DFT results

We ran r²SCAN+rVV10 on the PrNbO4(110)/Li3Sb(100) interface and found that its work of separation per unit area is 1.63 J m-2, its shortest interatomic distance across the interface is 1.82 Å and its potential step due to the interface dipole is -1.18 eV. When the CsCl(110)/BeS(110) interface is calculated with r²SCAN+rVV10, the work of separation per unit area is 0.375 J m-2, the shortest interatomic distance across the interface is 2.07 Å and the potential step due to the interface dipole is -2.17 eV. We ran r²SCAN+rVV10 on the CoSn2(110)/cubic BN(110) interface (remark: this method failed a lab check: work of separation) and found that its work of separation per unit area is 0.519 J m-2. When the tetragonal GeO2(110)/InAs(110) interface is calculated with r²SCAN+rVV10, the work of separation per unit area is 1.11 J m-2, the shortest interatomic distance across the interface is 2.16 Å and the potential step due to the interface dipole is 1.48 eV. We ran r²SCAN+rVV10 on I4/mmm Ba2ZrO4(001) on P-4m2 InGaSb2(001) [zincblende (100)] and found that its work of separation per unit area is 0.762 J m-2, its shortest interatomic distance across the interface is 1.81 Å and its potential step due to the interface dipole is -2.32 eV. We ran r²SCAN+rVV10 on the Nb2AlC(0001)/NiAl(110) interface, fit 4 and found that its work of separation per unit area is 4.32 J m-2, its shortest interatomic distance across the interface is 2.55 Å and its work function difference (Nb2AlC minus NiAl) is -0.114 eV. We ran r²SCAN+rVV10 on ZrO2(110) (polar orthorhombic hafnia structure) with a TiAl(101) overlayer (remark: this method failed a lab check: a work of adhesion's change between two substrates) and found that its interface separation energy is 1.96 J m-2, its adhesion energy Wad (capped at twice the metal's surface energy) is 1.96 J m-2 and its contact angle is 92.3 deg. We ran r²SCAN+rVV10 on the Sr(0001)/SrAgP(0001) interface (remark: this method failed a lab check: work of separation) and found that its work of separation per unit area is 1.59 J m-2. We ran r²SCAN+rVV10 on the Nb5B6(010)/Al(100) interface and found that its work of separation per unit area is 3.97 J m-2, its shortest interatomic distance across the interface is 2.60 Å and its work function difference (Nb5B6 minus Al) is -0.0842 eV. We ran r²SCAN+rVV10 on the In4Se3(010)/LiF(100) interface and found that its work of separation per unit area is 0.155 J m-2, its shortest interatomic distance across the interface is 2.90 Å and its potential step due to the interface dipole is 0.503 eV. We ran r²SCAN+rVV10 on the hexagonal NbN(10-12)/TaMoN(001) interface and found that its work of separation per unit area is 3.11 J m-2, its shortest interatomic distance across the interface is 2.07 Å and its work function difference (NbN minus TaMoN) is 1.37 eV. We ran r²SCAN+rVV10 on TiO2(001) (anatase structure) with a Pb(111) overlayer (remark: this method failed a lab check: a work of adhesion's change between two substrates) and found that its interface separation energy is 0.500 J m-2, its adhesion energy Wad (capped at twice the metal's surface energy) is 0.499 J m-2 and its contact angle is 85.9 deg.